Computed values

[r2SCAN+rVV10 on r2SCAN geometries] Sb atom inserted into amorphous SiO2, in charge state -1, EF = (E_VBM + E_CBM)/2, averaged over the most favourable site per cell (remark: not checked against measurements; a learned potential made the glass): solution energy referenced to bulk Sb = 4.36 eV, solution energy relative to a free Sb atom = 1.56 eV
[PBEsol on r2SCAN geometries] MoSi2 (I4/mmm), Ru substitutional on Mo (Ru_{Mo}), element-rich limits at μi = μi(pure element) or where a vacancy formation energy reaches zero, other compounds neglected (remark: not checked against measurements; may not be converged with the cell's size): heat of solution of bulk ruthenium at the Mo-rich limit = 0.55 eV, heat of solution of bulk ruthenium at the Si-rich limit = -1.25 eV
[RPBE on r2SCAN geometries] TiAl3 (I4/mmm), Fe substitutional on Ti (Fe_{Ti}) (remark: not checked against measurements): defect formation energy of dissolved Fe, chemical potentials fixed by bulk Fe and bulk Ti = 1.18 eV
[r2SCAN+rVV10 on r2SCAN geometries] an extra Mo atom in amorphous SiBCN with 8% H, charge +4, Fermi level at mid-gap, mean over cells' lowest sites (remark: not checked against measurements; the glass is a bond-switching model; the guest binds to a flaw of the glass in some cells; the glass settled further in some cells): solution energy referenced to bulk Mo = 5.70 eV, solution energy relative to a free Mo atom = -0.29 eV
[optB86b-vdW on r2SCAN geometries] ZrB2 (P6/mmm), Al substitutional on B (Al_{B}), element-rich limits at μi = μi(pure element) or where a vacancy formation energy reaches zero, other compounds neglected (remark: not checked against measurements; may not be converged with the cell's size): heat of solution of bulk aluminum at the Zr-rich limit = 1.77 eV, heat of solution of bulk aluminum at the B-rich limit = 3.35 eV
[DFT (r2SCAN)] Zn atom inserted into amorphous Al2O3, in charge state +2, EF = (E_VBM + E_CBM)/2, averaged over the most favourable site per cell (remark: not checked against measurements; a learned potential made the glass): solution energy referenced to bulk Zn = 0.68 eV, solution energy relative to a free Zn atom = -0.79 eV
[PBE0-D3(BJ) on r2SCAN+rVV10 geometries] amorphous SiC:H with a hydrogen content of 42 at.% (simulation cell Si40C44H60), one H2O molecule, most favorable site in one cell, center to nearest glass atom 2.94 Å before insertion, shortest contact after insertion 2.05 Å for H–H (remark: not checked against measurements; the glass is a bond-switching model): solution energy E_sol (gas-phase reference, negative = bound) = -0.43 eV
[DFT (r2SCAN)] an extra La atom in amorphous Al2O3, charge +1, Fermi level at mid-gap, mean over cells' lowest sites (remark: not checked against measurements; a learned potential made the glass; charge or spin leaves the guest in some cells): solution energy referenced to bulk La = -1.07 eV, solution energy relative to a free La atom = -5.00 eV
[DFT (r2SCAN)] HfN (Fm-3m), Ta substitutional on Hf (Ta_{Hf}), element-rich limits at μi = μi(pure element) or where a vacancy formation energy reaches zero, other compounds neglected (remark: not checked against measurements): heat of solution of bulk tantalum at the Hf-rich limit = 1.31 eV, heat of solution of bulk tantalum at the N-rich limit = 0.42 eV
[RPBE on rescaled r2SCAN geometries] Al (Fm-3m), N interstitial (N_{i}), ground-state site, N–Al coordination number 4, nitrogen uptake from NH3 with H2 evolution (remark: the same calculation in r2SCAN missed its lab check on heats of solution): solution energy E_sol excluding zero-point energy = 0.47 eV, ZPE-corrected solution energy (ZPE from r2SCAN) = 0.07 eV
[DFT (r2SCAN)] an extra Cu atom in silicon-rich hydrogenated amorphous silicon nitride (SiN:H) with 13% H, charge 0, mean over cells' lowest sites (remark: not checked against measurements; the glass is a bond-switching model; the guest binds to a flaw of the glass in some cells): solution energy referenced to bulk Cu = 1.80 eV, solution energy relative to a free Cu atom = -2.10 eV
[r2SCAN+rVV10 on rescaled r2SCAN geometries] NiAl (Pm-3m), N trapped at a vacancy of Al, N next to 2 Ni and 3 Al, one Ni atom moved from its own site to a site of Al, including the vacancy's formation, N taken from NH3 with release of H2, removed Al referred to the pure element (remark: not checked against measurements): solution energy E_sol excluding zero-point energy = 3.55 eV, ZPE-corrected solution energy (ZPE from r2SCAN) = 3.13 eV